First-principles data

aqueous etching of the Si–O linkage of the cluster Si(OH)₃-OC₂H₅, a model of deposited SiO₂, by OH⁻ anions, 3 further explicit waters, etchant at 1 mol/L, associative path; DLPNO-CCSD(T)/CBS//B3LYP-D4 plus ωB97M-V/SMD solvation (remark: this method missed its lab check; the change with temperature is unreliable); per-bond log10 TST rate (rate in s⁻¹) for 1 M etchant at T = 80 °C: 4.7
missing nitrogen atom with 2 added hydrogen atoms near the interface of Si₃N₄ with the polar faces of GaN, 1.4 Å into the GaN from interface 1, the Ga face, (0001), of GaN against Si3N4; HISS (remark: one site in one model; shallow levels aren't counted; the passivant doesn't stay bonded at the defect; its depth differs with its charge); energetically favoured charge state with EF at the top of the GaN valence band: 3 e; lowest-energy charge state with the Fermi level at the GaN CBM: -1 e
bare α-Al2O3(0001), band of the antisymmetric Si-C stretch of CH3 bonded to Si (mixed with the rock of CH3 bonded to Si; skeletal bend at Si bonded to two C, N and O; the higher in wavenumber of 2 such; one mode per cell) at the reacting site after the step SiMe2(NMe2)2 → SiMe2(NMe2)* + NMe2*, 1.4 nm² cell; GGA-PBEsol (remark: not checked against measurements; other bonds also changed, which the equation doesn't show; the product may have lower forms); IR band intensity per simulation cell (electric field along the surface normal): 0.5 km/mol
3C-silicon carbide, antisite Si on the C sublattice (SiC), net spin 1 μB at charge +1 and 0 μB at charge 0; HSE06 + one-dimensional multiphonon theory (remark: the carrier changes its orbital on the way; other routes probably dominate; such values missed their lab check badly, and real capture can be far faster); electron capture cross section by direct multiphonon emission at 300 K for the defect in charge state +1: 1e-22 cm²; electron capture cross section by direct multiphonon emission at 150 K for the defect in charge state +1: 7.9e-23 cm²; electron capture cross section by direct multiphonon emission at 450 K for the defect in charge state +1: 3e-22 cm²; direct multiphonon electron capture coefficient at 300 K for the defect in charge state +1: 2.1e-15 cm³/s; activation energy of the electron capture cross-section near 300 K, charge state +1: 0.04 eV
Sc,H-codoped polar orthorhombic HfO₂ (Pca2₁) with Sc on 6.25% of cation sites and H on 3.12% of anion sites, stress-free, one quasi-random Hf30Sc2O62H2 cell, uniform polarization reversal with the polar and spacer layers swapping roles; LDA (remark: the same calculation in r2SCAN+rVV10 missed its lab check; another path to the same state is lower; real films switch at far lower fields); intrinsic coercive field for forward switching, from the steepest slope of the energy path: 23.6 MV/cm; intrinsic coercive field for backward switching, from the steepest slope of the energy path: 20.7 MV/cm
SiH₂Cl₂ adsorbed on silicon-terminated NbSi₂(101̄2) after deposition of 13.7 at./nm² of silicon, 1.53 nm² cell; r2SCAN+rVV10//rev-vdW-DF2 (remark: the same calculation in rev-vdW-DF2 missed its lab check on clean surfaces; the layer has a lower arrangement that the search missed); adsorption energy, with more negative values meaning stronger binding: -0.44 eV
amorphous In-Ga-Zn oxide (In:Ga:Zn = 4:1:1), O atom (bonded to 3 In and 1 Zn; 2.82 Å from the defect) at an O vacancy with one H 4.2 Å away (charge -1; as H on metal; the missing O was bonded to 1 In and 2 Ga; the metals nearest to the vacant site are Zn at 1.7 Å, In at 1.8 Å, In at 2.3 Å, In at 2.4 Å and Ga at 3.5 Å); LAK on r2SCAN geometries (remark: such values missed their lab check; a learned potential made the glass; metals trap two of the electrons, and in HSE06 such forms are almost never as stable as charge +1); ¹⁷O C_Q: 3.68 MHz
H-containing N_Si complex near the SiO₂/Si(001) interface (model no. 2), 0.8 Å into the amorphous SiO2 from interface 1; HISS (remark: one site in one model; one charge is only metastable; includes a wider rearrangement of the stack; the same calculation in HSE06 missed its lab check); energy of the -1/-2 charge transition level above the valence-band maximum of silicon: 1.56 eV
beta-gallium oxide (C2/m), complex of a Sn substitutional on Ga and a Be substitutional on Ga (SnGa–BeGa), charge 0, at a 4-fold site of Ga and a 6-fold site of Ga, Cs symmetry, atom: the defect's Be, with 4 O as neighbours; r²SCAN; largest eigenvalue of the on-site force-constant matrix (all other atoms held fixed): 17.0 eV/Å²; intermediate principal value of the onsite force-constant tensor Φii (all other atoms clamped): 13.3 eV/Å²; lowest eigenvalue of the single-atom Hessian (all other atoms frozen): 6.03 eV/Å²
otherwise hydrogen-terminated Si(001) 2x1 surface with rebonded SB-type steps, reaction SiH2Cl2(g) → SiH2Cl* + Cl* (dissociative adsorption) at two neighbouring rebonded atoms at a step's foot (bare Si and bare Si), 4.73 nm² cell; HSE06-D3(BJ)//r2SCAN+rVV10 (remark: r2SCAN+rVV10 missed its lab check on barriers; a lower path may exist); activation barrier relative to the adsorbed state: 0.08 eV; apparent activation energy (TS relative to the separated reactants): -0.43 eV; reverse barrier: 2.32 eV; max(Ej − Ei) over all states i and later states j of the reaction path: 0.08 eV
In₂O₃(111) (bixbyite, Ia-3, fluorinated surface, 3.4 F/nm²), ligand transfer F* + BCl3 → Cl* + BFCl2, which hands Cl to a top In atom (originally bonded to 3 O and 3 F), 1.78 nm² cell; transition-state theory on RPBE//r2SCAN+rVV10 (remark: r2SCAN+rVV10 missed its lab check on barriers; a higher saddle may lie on the way; a lower path may exist; the barrier may be largely the molecule's release from another site; the reagent may bind far more strongly at the surface's O); lg(k/s⁻¹) at 150 °C, reactant already adsorbed: -3.6; lg(k/s⁻¹) at 250 °C, reactant already adsorbed: -0.3; lg(k/s⁻¹) at 350 °C, reactant already adsorbed: 1.9
gaseous PtCpI3; ωB97X-D3(BJ); total dipole moment: 7.40 D
Cu(100), with half a layer of Cl in fourfold hollows (c(2×2)), recoil ejection of CuCl from the surface, kick along the outward normal to the group CuCl as a whole with ligands that it shared with its neighbours, which has 8 Cu-Cu, 1 Cu-Cl and 3 Cl-Cu bonds to the surface and whose Cu lies 1.66 Å below the highest atom, 1.01 nm² cell at 0 K, one trajectory after a recoil of 6.222 eV; r2SCAN molecular dynamics; sphere-integrated magnetic moment on the CuCl fragment after 134.57 fs: 0.00 μ_B; sphere-integrated magnetic moment on the CuCl fragment after 162.53 fs: 0.00 μ_B; sphere-integrated magnetic moment on the CuCl fragment after 194.78 fs: 0.00 μ_B; sphere-integrated magnetic moment on the CuCl fragment after 236.71 fs: 0.00 μ_B; sphere-integrated magnetic moment on the CuCl fragment after 294.49 fs: 0.00 μ_B
bare anatase TiO2(101), ordered monolayer of the carboxylic acid C12H22O2 (R-COOH → RCOO* + H*, R = undec-10-enyl, H* on a surface anion), 5.17 molecules per nm², 2 per cell; BEEF-vdW on rev-vdW-DF2 geometries (remark: this kind of calculation missed its lab check; such changes were mostly too negative); Φ_coated − Φ_uncoated (step in E_vac at zero band bending): -0.31 eV
Si₃₆O₇₅H₆ model of amorphous SiO₂ with a 1:6 OH-to-Si ratio, reaction Si-OH + H2S → Si-SH + H2O of one molecule with one Si-OH bond, at one 1.61 Å bond picked as typical, with the attacked Si bonded to 4 O, and the leaving O to 1 H and 1 Si at an angle of 117° to the bond, with the molecule beside it, before it reacts; r2SCAN+rVV10 (remark: the glass is a bond-switching model); internuclear distance r between the attacked silicon and the leaving oxygen: 1.61 Å; distance between the attacked Si and the S of the molecule: 3.62 Å; distance between the S of the molecule and the transferred H: 1.34 Å; d(O_leaving–H_transferred): 2.44 Å
amorphous InGaO_x (In/Ga = 2/1), Ga atom (bonded to 5 O at 1.87 to 2.04 Å), defect-free, quenched sample 6; r²SCAN (remark: such values missed their lab check; a learned potential made the glass); quadrupole interaction constant C_Q of the ⁷¹Ga nucleus: 9.3 MHz; EFG asymmetry parameter η: 0.85